Crystal; Symmetry; Theory; Result
Br12 Mo1 Na6; R-3, #148; r²SCAN+rVV10; ΔE_f -1.23 eV/atom
Ba1 O8 Pd1 S2; C2/m, #12; DFT-r2SCAN; "mean net atomic charge of Ba from Bader analysis 1.74 e; mean net atomic charge of Pd from Bader analysis 1.06 e; mean net atomic charge of S from Bader analysis 4.05 e; mean net atomic charge of O from Bader analysis -1.36 e"
N2 S1 Se2 Y4; C2/m, #12; DFT-r2SCAN; "yttrium 4d occupation number per atom 1.6; occupied Y 4d band centre relative to the VBM -2.13 eV; nitrogen 2p occupation number per atom 4.1; occupied N 2p band centre relative to the VBM -1.21 eV; selenium 4p occupation number per atom 4.8; occupied Se 4p band centre relative to the VBM -1.92 eV"
Co2 Cr1 Rh9; P4/mmm, #123; DFT-r2SCAN; "Cr 3d partial density of states at the Fermi level per eV per Cr atom 0.71; Co 3d partial density of states at the Fermi level per eV per Co atom 0.95; Rh 4d partial density of states at the Fermi level per eV per Rh atom 0.79"
ordered Ba0.25Sr0.25Ca0.5; F-43m, #216; DFT-r2SCAN; "elastic stiffness constant C11 18.5 GPa; elastic stiffness constant C12 10.7 GPa; elastic stiffness constant C44 14.7 GPa"
Cu3 Mn1 O14 V4; P1, #1; r²SCAN+U; "absolute difference between majority- and minority-spin VBM energies 1.11 eV; absolute difference between majority- and minority-spin CBM energies 1.15 eV"
Pt9 Sc1 Ti2; P4/mmm, #123; DFT-r2SCAN; volume per atom 15.3 Å³/atom
Au4 In2 Sn1; R-3m, #166; DFT-r2SCAN; "interband contribution to ε_2 at 3 eV 5.8; interband contribution to ε_2 at 5 eV 3.7"